Relaxed structures from a DFT study of a neutral P atom on C's site in H-covered 4H-SiC(11-20)

They can include metastable forms, forms that only their symmetry keeps from distorting, and reference structures, such as a clean host or a free molecule. Many lattices were held, and may come from another functional. Learned potentials proposed many of the starting structures, and made any amorphous part.

A slab (63 C, 32 H, 1 P and 64 Si atoms, net moment 1 μB), relaxed in r2SCAN+rVV10 with the first 32 atoms held:
160
Lattice="10.6518 0 0 0 10.0684 0 0 0 25" pbc="T T F"
H 2.848 2.021 6
H 8.174 2.021 6
H 1.073 4.538 6
H 6.399 4.538 6
H 4.253 7.055 6
H 9.579 7.055 6
H 0.702 9.572 6
H 6.028 9.572 6
H 0.509 2.25 6.335
H 5.835 2.25 6.335
H 4.06 4.767 6.335
H 9.386 4.767 6.335
H 1.266 7.284 6.335
H 6.592 7.284 6.335
H 3.041 9.801 6.335
H 8.367 9.801 6.335
Si 0 0 7.217
Si 5.326 0 7.217
C 0 1.89 7.217
C 5.326 1.89 7.217
Si 3.551 2.517 7.217
Si 8.877 2.517 7.217
C 3.551 4.407 7.217
C 8.877 4.407 7.217
Si 1.775 5.034 7.217
Si 7.101 5.034 7.217
C 1.775 6.924 7.217
C 7.101 6.924 7.217
Si 3.551 7.551 7.217
Si 8.877 7.551 7.217
C 3.551 9.441 7.217
C 8.877 9.441 7.217
Si 2.652 0.007 8.737
Si 7.98 0.006 8.742
C 2.663 1.894 8.744
C 7.989 1.895 8.746
Si 0.893 2.525 8.745
Si 6.221 2.521 8.739
C 0.891 4.405 8.74
C 6.22 4.4 8.74
Si 4.453 5.038 8.719
Si 9.776 5.038 8.736
C 4.438 6.928 8.742
C 9.764 6.93 8.746
Si 0.882 7.554 8.742
Si 6.209 7.556 8.741
C 0.883 9.436 8.748
C 6.209 9.437 8.748
C 3.551 4.401 10.237
Si 5.325 0.002 10.284
Si 10.643 0.005 10.279
C 5.33 1.895 10.286
C 10.65 1.892 10.279
Si 3.551 2.512 10.281
Si 8.88 2.52 10.281
C 8.881 4.406 10.268
Si 1.772 5.027 10.278
Si 7.123 5.035 10.265
C 1.771 6.927 10.287
C 7.102 6.928 10.279
Si 3.543 7.563 10.268
Si 8.872 7.556 10.28
C 3.548 9.438 10.273
C 8.872 9.441 10.28
Si 4.559 5.112 11.619
Si 7.998 0.005 11.824
C 2.653 1.847 11.807
C 7.999 1.894 11.823
Si 0.882 2.51 11.818
Si 6.226 2.513 11.828
C 0.848 4.392 11.792
C 6.258 4.402 11.808
Si 9.739 5.036 11.829
C 9.748 6.929 11.824
C 4.448 6.964 11.806
Si 0.865 7.563 11.816
Si 6.23 7.561 11.821
C 0.873 9.438 11.822
C 6.223 9.437 11.821
Si 2.651 10.031 11.81
Si 10.649 0.003 13.371
C 0.001 1.897 13.373
C 5.358 1.851 13.374
Si 3.551 2.255 13.375
Si 8.866 2.523 13.373
P 3.528 4.404 13.385
C 8.869 4.403 13.379
Si 7.101 5.023 13.38
Si 1.474 5.122 13.377
C 7.091 6.925 13.376
C 1.735 6.968 13.375
Si 3.546 7.53 13.378
Si 8.871 7.548 13.373
C 3.55 9.425 13.376
C 8.875 9.439 13.373
Si 5.351 10.033 13.371
Si 7.997 0.006 14.917
C 2.651 1.852 14.947
C 7.997 1.895 14.922
Si 0.88 2.51 14.925
Si 6.225 2.515 14.917
Si 9.739 5.037 14.926
C 9.748 6.93 14.925
Si 0.864 7.565 14.929
Si 6.23 7.561 14.928
C 0.873 9.44 14.921
C 6.223 9.438 14.922
Si 2.651 10.034 14.938
C 0.85 4.394 14.966
C 6.255 4.405 14.955
C 4.448 6.963 14.953
Si 4.553 5.111 15.149
Si 5.322 0.004 16.455
Si 10.64 0.008 16.46
C 5.324 1.893 16.458
C 10.645 1.892 16.465
Si 3.555 2.519 16.471
Si 8.88 2.526 16.462
C 3.551 4.405 16.549
C 8.877 4.406 16.489
Si 1.775 5.035 16.481
Si 7.124 5.037 16.498
C 1.775 6.928 16.458
C 7.104 6.925 16.472
Si 3.542 7.568 16.487
Si 8.87 7.561 16.465
C 3.55 9.438 16.476
C 8.875 9.441 16.461
Si 2.653 0.02 17.997
Si 7.983 0.018 17.983
C 2.642 1.888 17.977
C 7.968 1.888 17.968
Si 0.89 2.529 17.984
Si 6.215 2.52 17.988
C 0.86 4.392 17.986
C 6.191 4.385 17.999
Si 9.77 5.052 18.007
C 4.453 6.926 17.996
C 9.783 6.925 17.972
Si 0.881 7.561 17.984
Si 6.209 7.563 17.991
C 0.911 9.423 17.959
C 6.239 9.424 17.957
Si 4.447 5.052 18.071
H 3.146 2.262 18.878
H 8.477 2.259 18.868
H 1.377 4.728 18.897
H 6.725 4.7 18.909
H 3.957 7.319 18.895
H 9.277 7.302 18.871
H 0.393 9.769 18.866
H 5.722 9.776 18.863
H 5.519 2.035 19.216
H 0.2 2.05 19.221
H 9.079 4.596 19.248
H 1.577 7.091 19.219
H 6.904 7.097 19.229
H 3.34 9.617 19.234
H 8.669 9.616 19.221
H 3.788 4.61 19.336

A slab (63 C, 32 H, 1 P and 64 Si atoms, net moment 1 μB), relaxed in r2SCAN+rVV10 with the first 32 atoms held:
160
Lattice="10.6518 0 0 0 10.0684 0 0 0 25" pbc="T T F"
H 2.848 2.021 6
H 8.174 2.021 6
H 1.073 4.538 6
H 6.399 4.538 6
H 4.253 7.055 6
H 9.579 7.055 6
H 0.702 9.572 6
H 6.028 9.572 6
H 0.509 2.25 6.335
H 5.835 2.25 6.335
H 4.06 4.767 6.335
H 9.386 4.767 6.335
H 1.266 7.284 6.335
H 6.592 7.284 6.335
H 3.041 9.801 6.335
H 8.367 9.801 6.335
Si 0 0 7.217
Si 5.326 0 7.217
C 0 1.89 7.217
C 5.326 1.89 7.217
Si 3.551 2.517 7.217
Si 8.877 2.517 7.217
C 3.551 4.407 7.217
C 8.877 4.407 7.217
Si 1.775 5.034 7.217
Si 7.101 5.034 7.217
C 1.775 6.924 7.217
C 7.101 6.924 7.217
Si 3.551 7.551 7.217
Si 8.877 7.551 7.217
C 3.551 9.441 7.217
C 8.877 9.441 7.217
Si 2.658 0.003 8.742
Si 7.976 0.005 8.742
C 2.665 1.895 8.747
C 7.988 1.897 8.745
Si 0.894 2.521 8.736
Si 6.218 2.522 8.743
C 0.893 4.401 8.746
C 6.219 4.403 8.748
Si 4.449 5.039 8.742
Si 9.773 5.038 8.741
C 4.437 6.929 8.741
C 9.765 6.929 8.74
Si 0.879 7.559 8.714
Si 6.206 7.556 8.74
C 0.886 9.438 8.741
C 6.208 9.437 8.744
C 1.774 6.925 10.238
Si 5.336 0.003 10.285
Si 10.636 0.017 10.26
C 5.332 1.896 10.285
C 10.647 1.894 10.265
Si 3.558 2.516 10.283
Si 8.878 2.522 10.28
C 3.557 4.404 10.282
C 8.881 4.407 10.281
Si 1.781 5.026 10.28
Si 7.106 5.041 10.284
C 7.1 6.93 10.271
Si 3.557 7.552 10.28
Si 8.851 7.555 10.264
C 3.552 9.438 10.285
C 8.873 9.441 10.275
Si 0.783 7.631 11.639
Si 2.667 0.004 11.825
Si 7.997 0.005 11.818
C 2.672 1.89 11.82
C 8.006 1.897 11.826
Si 0.885 2.48 11.81
Si 6.227 2.513 11.828
C 0.881 4.361 11.807
C 6.227 4.401 11.826
Si 4.451 5.022 11.822
Si 9.763 5.028 11.823
C 4.481 6.907 11.78
C 9.729 6.927 11.806
Si 6.234 7.566 11.839
C 6.234 9.449 11.808
C 0.872 9.477 11.803
C 0.009 1.886 13.374
C 5.362 1.878 13.37
Si 3.586 2.47 13.369
Si 8.887 2.515 13.37
C 3.588 4.351 13.371
C 8.889 4.405 13.372
Si 1.784 4.801 13.373
Si 7.11 5.033 13.369
C 7.124 6.919 13.374
P 1.847 6.957 13.384
Si 8.879 7.554 13.376
Si 3.93 7.688 13.374
C 8.879 9.439 13.375
C 3.561 9.507 13.373
Si 5.365 10.039 13.371
Si -0.001 10.066 13.377
Si 2.665 0.006 14.919
Si 7.998 0.006 14.927
C 2.67 1.891 14.918
C 8.006 1.898 14.916
Si 0.884 2.482 14.935
Si 6.228 2.514 14.909
C 0.88 4.363 14.94
C 6.226 4.403 14.912
Si 4.451 5.025 14.918
Si 9.763 5.03 14.921
C 9.729 6.929 14.949
Si 6.232 7.567 14.907
C 6.235 9.45 14.934
C 4.478 6.91 14.971
C 0.871 9.478 14.953
Si 0.782 7.632 15.127
C 5.326 1.895 16.448
Si 5.33 0.007 16.453
Si 10.634 0.021 16.498
C 10.644 1.894 16.483
Si 3.559 2.523 16.45
Si 8.879 2.528 16.459
C 3.55 4.406 16.456
C 8.877 4.408 16.461
Si 1.779 5.031 16.468
Si 7.107 5.045 16.453
C 1.77 6.928 16.541
C 7.102 6.93 16.475
Si 3.551 7.559 16.471
Si 8.848 7.56 16.49
C 3.554 9.438 16.457
C 8.876 9.441 16.476
Si 2.667 0.018 17.987
Si 7.973 0.021 17.991
C 2.65 1.89 17.961
C 7.964 1.893 17.963
Si 0.898 2.528 17.995
Si 6.214 2.529 17.973
C 0.86 4.387 17.968
C 6.186 4.39 17.951
Si 9.765 5.047 17.991
Si 4.443 5.051 17.983
C 4.452 6.923 17.981
C 9.773 6.922 17.997
Si 6.203 7.563 17.99
C 0.917 9.431 17.994
C 6.231 9.425 17.965
Si 0.871 7.568 18.064
H 3.165 2.26 18.858
H 8.471 2.266 18.864
H 1.375 4.745 18.873
H 6.701 4.736 18.859
H 3.94 7.286 18.881
H 9.242 7.27 18.894
H 0.422 9.803 18.904
H 5.711 9.771 18.87
H 0.217 2.055 19.237
H 5.52 2.058 19.209
H 3.754 4.575 19.217
H 9.076 4.566 19.223
H 6.892 7.096 19.23
H 3.367 9.625 19.22
H 8.66 9.632 19.235
H 1.536 7.114 19.323

A slab (63 C, 32 H, 1 P and 64 Si atoms, net moment 1 μB), relaxed in r2SCAN+rVV10 with the first 32 atoms held:
160
Lattice="10.6518 0 0 0 10.0684 0 0 0 25" pbc="T T F"
H 2.848 2.021 6
H 8.174 2.021 6
H 1.073 4.538 6
H 6.399 4.538 6
H 4.253 7.055 6
H 9.579 7.055 6
H 0.702 9.572 6
H 6.028 9.572 6
H 0.509 2.25 6.335
H 5.835 2.25 6.335
H 4.06 4.767 6.335
H 9.386 4.767 6.335
H 1.266 7.284 6.335
H 6.592 7.284 6.335
H 3.041 9.801 6.335
H 8.367 9.801 6.335
Si 0 0 7.217
Si 5.326 0 7.217
C 0 1.89 7.217
C 5.326 1.89 7.217
Si 3.551 2.517 7.217
Si 8.877 2.517 7.217
C 3.551 4.407 7.217
C 8.877 4.407 7.217
Si 1.775 5.034 7.217
Si 7.101 5.034 7.217
C 1.775 6.924 7.217
C 7.101 6.924 7.217
Si 3.551 7.551 7.217
Si 8.877 7.551 7.217
C 3.551 9.441 7.217
C 8.877 9.441 7.217
Si 2.649 0.007 8.739
Si 7.984 0.004 8.745
C 2.66 1.892 8.744
Si 0.893 2.522 8.742
Si 6.218 2.511 8.744
C 0.893 4.402 8.74
C 6.211 4.397 8.717
Si 4.438 5.034 8.741
Si 9.795 5.037 8.727
C 9.765 6.929 8.745
Si 0.881 7.557 8.74
Si 6.204 7.566 8.731
C 0.882 9.437 8.747
C 6.211 9.434 8.743
C 7.991 1.895 8.752
C 4.434 6.93 8.753
Si 7.216 5.109 10.102
C 3.514 4.389 10.248
Si 0.006 0.005 10.289
C 5.314 1.846 10.267
C 0.01 1.894 10.285
Si 3.544 2.509 10.284
Si 8.89 2.515 10.293
C 8.919 4.405 10.267
Si 1.756 5.037 10.299
C 1.758 6.93 10.285
C 7.111 6.962 10.266
Si 3.524 7.566 10.282
Si 8.891 7.563 10.286
C 3.532 9.44 10.283
C 8.884 9.439 10.283
Si 5.311 10.032 10.276
Si 2.659 0.004 11.836
C 2.664 1.898 11.837
C 8.021 1.852 11.836
Si 6.212 2.255 11.838
Si 0.878 2.522 11.837
C 0.876 4.401 11.839
Si 9.764 5.025 11.841
Si 4.116 5.128 11.842
C 9.753 6.927 11.837
C 4.397 6.971 11.837
Si 0.882 7.549 11.837
Si 6.209 7.531 11.839
C 0.885 9.439 11.834
C 6.212 9.426 11.836
Si 8.012 10.034 11.836
P 6.177 4.404 11.852
Si 0.009 0.005 13.383
C 5.314 1.847 13.408
C 0.008 1.894 13.386
Si 3.544 2.51 13.394
Si 8.887 2.514 13.384
C 3.511 4.39 13.435
C 8.917 4.404 13.414
Si 1.752 5.037 13.383
C 1.758 6.931 13.387
C 7.111 6.963 13.413
Si 3.527 7.564 13.395
Si 8.893 7.562 13.392
C 3.535 9.44 13.386
C 8.886 9.438 13.387
Si 5.314 10.031 13.401
Si 7.216 5.111 13.606
Si 2.656 0.007 14.93
Si 7.99 0.004 14.926
C 2.659 1.895 14.931
C 7.991 1.898 14.926
Si 0.888 2.522 14.929
Si 6.212 2.514 14.937
C 0.889 4.408 14.946
Si 4.433 5.03 14.947
C 4.434 6.93 14.925
C 9.763 6.93 14.935
Si 0.883 7.556 14.932
C 0.884 9.442 14.925
C 6.212 9.438 14.937
C 6.213 4.404 14.995
Si 9.782 5.037 14.959
Si 6.207 7.562 14.951
Si 5.316 0.009 16.47
Si 10.644 0.008 16.459
C 5.322 1.895 16.475
C 10.646 1.895 16.466
Si 3.555 2.532 16.462
Si 8.88 2.527 16.471
C 3.55 4.411 16.49
C 8.877 4.406 16.494
Si 1.784 5.039 16.477
Si 7.108 5.038 16.523
C 1.778 6.929 16.467
C 7.101 6.927 16.486
Si 3.545 7.559 16.465
Si 8.871 7.559 16.471
C 3.549 9.441 16.465
C 8.874 9.441 16.465
Si 2.656 0.02 17.988
Si 7.982 0.018 17.991
C 2.643 1.891 17.97
C 7.967 1.889 17.976
Si 0.891 2.528 17.988
Si 6.213 2.523 18.003
C 0.866 4.39 17.981
C 6.181 4.388 18.017
Si 9.775 5.05 18.014
Si 4.435 5.055 18.016
C 4.453 6.928 17.979
C 9.784 6.924 17.979
Si 0.884 7.564 17.988
Si 6.204 7.567 18.004
C 0.912 9.425 17.96
C 6.237 9.427 17.97
H 3.151 2.261 18.871
H 8.479 2.258 18.874
H 1.385 4.726 18.89
H 6.679 4.716 18.942
H 3.939 7.304 18.873
H 9.279 7.3 18.879
H 0.396 9.774 18.867
H 5.725 9.781 18.877
H 5.524 2.036 19.235
H 0.202 2.051 19.225
H 1.576 7.097 19.227
H 6.891 7.099 19.244
H 3.343 9.619 19.226
H 8.672 9.617 19.226
H 3.742 4.6 19.256
H 9.089 4.596 19.259

A slab (63 C, 32 H, 1 P and 64 Si atoms, net moment 1 μB), relaxed in r2SCAN+rVV10 with the first 32 atoms held:
160
Lattice="10.6518 0 0 0 10.0684 0 0 0 25" pbc="T T F"
H 2.848 2.021 6
H 8.174 2.021 6
H 1.073 4.538 6
H 6.399 4.538 6
H 4.253 7.055 6
H 9.579 7.055 6
H 0.702 9.572 6
H 6.028 9.572 6
H 0.509 2.25 6.335
H 5.835 2.25 6.335
H 4.06 4.767 6.335
H 9.386 4.767 6.335
H 1.266 7.284 6.335
H 6.592 7.284 6.335
H 3.041 9.801 6.335
H 8.367 9.801 6.335
Si 0 0 7.217
Si 5.326 0 7.217
C 0 1.89 7.217
C 5.326 1.89 7.217
Si 3.551 2.517 7.217
Si 8.877 2.517 7.217
C 3.551 4.407 7.217
C 8.877 4.407 7.217
Si 1.775 5.034 7.217
Si 7.101 5.034 7.217
C 1.775 6.924 7.217
C 7.101 6.924 7.217
Si 3.551 7.551 7.217
Si 8.877 7.551 7.217
C 3.551 9.441 7.217
C 8.877 9.441 7.217
Si 2.641 0.021 8.723
Si 7.992 0.006 8.746
C 2.657 1.896 8.735
Si 0.89 2.524 8.742
Si 6.223 2.517 8.744
C 0.893 4.403 8.749
Si 4.449 5.026 8.743
Si 9.773 5.042 8.744
C 4.443 6.924 8.719
C 9.762 6.93 8.74
Si 0.858 7.556 8.726
Si 6.221 7.556 8.743
C 0.884 9.437 8.744
C 7.995 1.897 8.751
C 6.221 4.4 8.751
C 6.213 9.435 8.752
Si 3.444 7.632 10.113
C 7.145 6.907 10.243
Si 0.006 0.006 10.284
Si 5.328 0.004 10.29
C 0.017 1.897 10.288
C 5.335 1.889 10.283
Si 3.55 2.481 10.277
Si 8.892 2.514 10.293
C 3.546 4.361 10.269
C 8.892 4.402 10.289
Si 1.776 5.027 10.289
Si 7.117 5.022 10.287
C 1.739 6.926 10.268
Si 8.895 7.568 10.306
C 3.532 9.478 10.265
C 8.895 9.451 10.271
C 2.672 1.886 11.836
C 8.025 1.879 11.832
Si 0.898 2.515 11.835
Si 6.249 2.47 11.834
C 0.9 4.405 11.835
C 6.252 4.351 11.834
Si 4.448 4.802 11.838
Si 9.773 5.033 11.835
C 9.785 6.92 11.838
P 4.511 6.958 11.85
Si 0.889 7.553 11.84
Si 6.594 7.688 11.839
C 0.889 9.439 11.837
C 6.223 9.507 11.836
Si 8.027 10.04 11.836
Si 2.661 10.067 11.84
Si 0.009 0.006 13.392
Si 5.33 0.005 13.384
C 0.016 1.898 13.38
C 5.333 1.891 13.383
Si 3.546 2.481 13.4
Si 8.888 2.514 13.375
C 3.542 4.362 13.404
C 8.888 4.402 13.378
Si 1.772 5.029 13.385
Si 7.112 5.023 13.384
C 1.739 6.928 13.411
C 7.142 6.909 13.437
Si 8.895 7.568 13.371
C 3.535 9.479 13.415
C 8.897 9.451 13.4
Si 3.444 7.633 13.589
Si 7.998 0.007 14.924
C 2.657 1.898 14.945
C 7.992 1.9 14.917
Si 0.885 2.524 14.927
Si 6.216 2.518 14.922
C 0.888 4.41 14.926
C 6.213 4.406 14.922
Si 4.438 5.03 14.936
Si 9.765 5.044 14.923
C 9.761 6.934 14.94
Si 6.218 7.554 14.938
C 0.886 9.442 14.936
C 6.215 9.44 14.924
Si 2.648 0.019 14.96
C 4.433 6.93 14.992
Si 0.863 7.556 14.955
Si 5.321 0.005 16.465
Si 10.638 0.008 16.464
C 5.321 1.894 16.461
C 10.644 1.897 16.462
Si 3.553 2.528 16.473
Si 8.878 2.528 16.454
C 3.549 4.409 16.474
C 8.873 4.409 16.459
Si 1.777 5.042 16.467
Si 7.104 5.042 16.46
C 1.774 6.93 16.488
C 7.098 6.929 16.478
Si 3.54 7.563 16.523
Si 8.865 7.562 16.467
C 3.55 9.445 16.49
C 8.872 9.442 16.47
Si 2.652 0.025 18.009
Si 7.982 0.019 17.991
C 2.639 1.896 17.979
C 7.969 1.892 17.963
Si 0.885 2.528 17.986
Si 6.218 2.526 17.982
C 0.854 4.389 17.964
C 6.187 4.388 17.961
Si 4.443 5.049 18.003
Si 9.762 5.053 17.987
C 4.457 6.923 18.02
C 9.773 6.925 17.978
Si 0.871 7.566 18.004
Si 6.211 7.564 18.003
C 0.906 9.43 17.973
C 6.239 9.426 17.969
H 3.141 2.272 18.881
H 8.478 2.265 18.861
H 1.368 4.738 18.872
H 6.707 4.733 18.867
H 3.967 7.279 18.935
H 9.258 7.289 18.878
H 0.387 9.779 18.879
H 5.722 9.777 18.874
H 0.193 2.055 19.221
H 5.528 2.055 19.22
H 3.756 4.565 19.235
H 9.073 4.581 19.222
H 1.556 7.101 19.247
H 6.911 7.099 19.238
H 8.671 9.631 19.233
H 3.331 9.629 19.254

A slab (63 C, 31 H, 1 P and 64 Si atoms), relaxed in r2SCAN+rVV10 with the first 32 atoms held:
159
Lattice="10.6518 0 0 0 10.0684 0 0 0 25" pbc="T T F"
H 2.848 2.021 6
H 8.174 2.021 6
H 1.073 4.538 6
H 6.399 4.538 6
H 4.253 7.055 6
H 9.579 7.055 6
H 0.702 9.572 6
H 6.028 9.572 6
H 0.509 2.25 6.335
H 5.835 2.25 6.335
H 4.06 4.767 6.335
H 9.386 4.767 6.335
H 1.266 7.284 6.335
H 6.592 7.284 6.335
H 3.041 9.801 6.335
H 8.367 9.801 6.335
Si 0 0 7.217
Si 5.326 0 7.217
C 0 1.89 7.217
C 5.326 1.89 7.217
Si 3.551 2.517 7.217
Si 8.877 2.517 7.217
C 3.551 4.407 7.217
C 8.877 4.407 7.217
Si 1.775 5.034 7.217
Si 7.101 5.034 7.217
C 1.775 6.924 7.217
C 7.101 6.924 7.217
Si 3.551 7.551 7.217
Si 8.877 7.551 7.217
C 3.551 9.441 7.217
C 8.877 9.441 7.217
Si 2.654 0.005 8.738
Si 7.98 0.004 8.737
C 2.662 1.896 8.742
C 7.987 1.895 8.742
Si 0.892 2.522 8.738
Si 6.218 2.522 8.74
C 0.892 4.402 8.743
C 6.218 4.403 8.746
Si 4.448 5.039 8.74
Si 9.774 5.038 8.739
C 4.439 6.929 8.741
C 9.766 6.929 8.741
Si 0.883 7.556 8.737
Si 6.209 7.556 8.738
C 0.884 9.437 8.742
C 6.21 9.437 8.743
Si 5.322 0.002 10.275
Si 10.648 0.002 10.275
C 0 1.894 10.273
C 5.326 1.895 10.276
Si 3.553 2.52 10.278
Si 8.878 2.519 10.277
C 3.555 4.407 10.277
C 8.88 4.406 10.274
Si 1.78 5.036 10.276
Si 7.105 5.036 10.28
C 1.775 6.929 10.272
C 7.101 6.929 10.273
Si 3.548 7.554 10.275
Si 8.874 7.553 10.275
C 3.547 9.441 10.272
C 8.873 9.44 10.272
Si 2.661 0.003 11.81
Si 7.987 0 11.809
C 2.664 1.897 11.814
C 7.988 1.894 11.811
Si 0.888 2.517 11.811
Si 6.214 2.518 11.815
C 0.89 4.405 11.811
C 6.215 4.405 11.819
Si 4.44 5.037 11.817
Si 9.765 5.034 11.812
C 4.438 6.93 11.81
C 9.764 6.927 11.809
Si 0.888 7.552 11.809
Si 6.213 7.552 11.81
C 0.886 9.439 11.808
C 6.212 9.44 11.809
Si 5.325 0.004 13.344
Si 10.65 0 13.344
C -0.001 1.893 13.348
Si 8.875 2.514 13.35
Si 1.778 5.035 13.346
C 1.776 6.929 13.346
C 7.1 6.927 13.347
Si 8.876 7.549 13.345
Si 3.55 7.554 13.346
C 3.55 9.442 13.346
C 8.876 9.437 13.345
C 5.327 1.898 13.357
Si 3.552 2.522 13.353
C 3.556 4.409 13.359
C 8.875 4.401 13.35
Si 7.101 5.034 13.359
Si 2.659 0.011 14.879
C 2.666 1.903 14.89
C 7.989 1.89 14.887
Si 0.889 2.517 14.885
Si 6.217 2.518 14.899
C 0.888 4.403 14.876
C 6.215 4.405 14.912
Si 4.441 5.043 14.903
Si 9.768 5.028 14.882
C 4.436 6.935 14.885
C 9.763 6.92 14.878
Si 0.883 7.552 14.879
Si 6.211 7.554 14.88
C 0.887 9.439 14.877
C 6.212 9.439 14.875
Si 7.988 10.065 14.881
C 5.321 1.885 16.428
C 10.651 1.885 16.42
Si 3.557 2.532 16.431
Si 8.88 2.506 16.424
C 3.545 4.416 16.437
C 8.888 4.391 16.425
Si 1.772 5.038 16.409
Si 7.136 5.053 16.432
C 1.77 6.928 16.415
C 7.103 6.933 16.414
Si 8.876 7.546 16.412
Si 3.53 7.575 16.406
C 3.541 9.449 16.414
C 8.886 9.42 16.407
Si 5.313 10.064 16.403
Si 10.65 10.066 16.413
Si 2.656 0.018 17.944
C 7.997 1.823 17.93
C 2.644 1.89 17.932
Si 0.891 2.525 17.94
C 0.863 4.384 17.906
C 9.778 6.911 17.923
C 4.422 6.975 17.926
Si 0.877 7.555 17.941
Si 6.197 7.564 17.933
C 0.913 9.418 17.919
C 6.24 9.415 17.892
Si 8 10.03 17.936
Si 6.214 2.348 18.008
Si 9.776 5.037 17.953
Si 4.284 5.116 18.023
P 6.343 4.481 18.467
H 8.49 2.203 18.834
H 3.144 2.255 18.839
H 1.369 4.73 18.817
H 9.262 7.277 18.821
H 3.937 7.402 18.814
H 5.736 9.742 18.811
H 0.396 9.768 18.825
H 5.512 1.746 19.176
H 0.203 2.059 19.18
H 9.137 4.557 19.204
H 3.444 4.726 19.186
H 1.57 7.081 19.176
H 6.884 7.152 19.184
H 8.664 9.537 19.176
H 3.35 9.622 19.179
